compound; space group; system; functional; lattice constant a [Å]; lattice constant b [Å]; lattice constant c [Å]; mean distance from the doped site to its 6 nearest neighbours [Å]; change in volume per atom [%]
triclinic Zr4CN3; P-1; Cl_C, substituted fraction x = 1/4; DFT-r2SCAN; 3.296; 7.363; 8.702; 2.544; 2.475